Calculated properties

When monoclinic Bi$_2$TaNbO$_8$ (bismuth tantalum niobium oxide) in No. 6 is calculated with PBEsol, the computed lowest direct band-gap energy E$_{dir}$ is 2.523 eV. When tetragonal HfV$_2$H$_4$ (hafnium vanadium hydride) in No. 88 is calculated with r2SCAN, the DOS near E$_F$ (about ±0.4 eV) is 0.430 states/eV per atom. We ran PBE on Fe5Co4Pd in P4/mmm (remark: doubtful) and found that its DOS near E$_F$ (about ±0.2 eV) is 0.722 states/eV per atom. When 2H-tungsten diselenide (+4.5% biaxial strain in the (0001) plane) is calculated with PBE+D3(BJ), the strain along the (0001) plane normal is -1.626 %. We ran LDA (VWN) on Cr2MnSb3 in P-3m1 and found that its magnetic moment is 1.29 μB/atom. We ran PBEsol on monoclinic Na$_2$CuF$_4$ (sodium copper fluoride) in No. 14 (+1.5% biaxial strain in the (100) plane, other dimensions held) and found that its mean nearest-neighbour (NN) spacing is 2.025 Å, its shortest F–neighbor distance in the first coordination shell is 1.909 Å and its maximum first-shell bond length around fluorine is 1.926 Å. We ran GW (G0W0@PBE) on trigonal BAlN$_2$ in No. 156 and found that its computed lowest direct band-gap energy E$_{dir}$ is 6.634 eV. When rhombohedral Al$_2$PAs in No. 160 (+4.5% biaxial strain in the (0001) plane, other dimensions held) is calculated with r2SCAN, the strain energy per atom is 51.05 meV/atom and the mean in-plane normal stress in the tension-positive convention is 7.646 GPa. We ran LDA on monoclinic aluminium chloride in No. 12 (at 1 GPa) and found that its orientationally averaged effective hole mass (harmonic average) is 1.389 m0. We ran r²SCAN+D3(BJ) on trigonal Ga$_2$In$_2$Se$_3$Te in No. 156 and found that its computed lowest direct band-gap energy E$_{dir}$ is 0.224 eV. We ran PW91 on cubic intermetallic Mo$_3$Ni in No. 221 and found that its DOS near E$_F$ (about ±0.2 eV) is 0.805 states/eV per atom and its Fermi-surface average of v$_F$ is 5.426 10⁵ m/s. We ran WC on CaTiO3 in Amm2 and found that its computed energy band gap is 2.30 eV. Experiment gives CaTiO3 (perovskite, Pnma) a band gap of 3.5 eV (approximate).